Computed values

Crystal & Symmetry & Case & Functional & Remark & Formation energy [eV] \\
\hline
GeFCl & P1 & neutral Cl vacancy (2-fold site), 36-atom cell, from the pure elements & SevenNet-0 (machine-learned potential) & doubtful: it includes the strain energy of another functional's geometry & 2.33 \\
Ga$_3$Al$_3$As$_2$Sb$_4$ & Pmm2, #25 & neutral native arsenic interstitial, 24-atom supercell, referenced to the pure elements & r2SCAN+SOC & doubtful: it includes the strain energy of another functional's geometry & 2.44 \\
ordered SnS$_{1.5}$Te$_{0.5}$ & P1, #1 & neutral sulfur-site vacancy (site 2 of 6), 24-atom supercell, referenced to the pure elements & HSE06+D3(BJ) & doubtful: it includes the strain energy of another functional's geometry & 2.09 \\
Ag4Al3 & P1 & neutral B interstitial, 28-atom cell, Al-rich & LDA & doubtful: it includes the strain energy of another functional's geometry & 0.70 \\
MgCd$_4$Zn$_3$O$_8$ & P3m1, #156 & neutral native cadmium interstitial, 48-atom supercell, referenced to the pure elements & r2SCAN & - & 2.31 \\
Ir$_2$RhPt & P4/mmm, #123 & neutral platinum on the iridium site, 32-atom supercell, referenced to the pure elements & MACE-MPA-0 (machine-learned potential) & - & -0.12 \\
Pb$_2$CdSeTe$_2$ & P3m1, #156 & neutral oxygen interstitial, 24-atom supercell, referenced to the pure elements & HSE06 & doubtful: it includes the strain energy of another functional's geometry & -0.54 \\
Ba2AuSi & R3m & neutral Ba vacancy (site 2 of 2), 28-atom cell, from the pure elements & PET-MAD-S 1.6 (machine-learned potential) & - & 2.21 \\
LuCu$_2$Si$_2$ & I4/mmm, #139 & neutral silicon-site vacancy, 25-atom supercell, referenced to the pure elements & PBEsol & - & 2.17 \\
Hf3Au2Al & Fd-3m & neutral Al vacancy, 24-atom cell, from the pure elements & SCAN+rVV10 & - & 2.70 \\
HgZn$_2$S$_3$ & R3, #146 & neutral mercury-site vacancy (site 2 of 2), 24-atom supercell, referenced to the pure elements & LDA & doubtful: it includes the strain energy of another functional's geometry & 3.13 \\
TlAsTe$_2$ & R3m, #160 & neutral tellurium-site vacancy (site 2 of 2), 28-atom supercell, referenced to the pure elements & SevenNet-l3i5 (machine-learned potential) & - & 0.57 \\
BaPdP & P2$_1$3, #198 & neutral palladium on the phosphorus site, 24-atom supercell, referenced to the pure elements & PET-OMAD-S (machine-learned potential) & - & 2.01 \\
Ti$_2$V$_2$C$_3$N & R-3m, #166 & neutral native nitrogen interstitial, 32-atom supercell, referenced to the pure elements & PBEsol & - & 3.82 \\
PtV2Te6 & - & neutral Te vacancy (next to 1 Pt and 2 V) in a sheet, 27-atom cell, from the pure elements & PET-OMat-S (machine-learned potential) & - & 1.29 \\
Sr$_2$AgGa & P2$_1$/m, #11 & neutral strontium-site vacancy (next to 4 Ag and 3 Ga), 32-atom supercell, referenced to the pure elements & HSE06 & doubtful: it includes the strain energy of another functional's geometry & 1.89 \\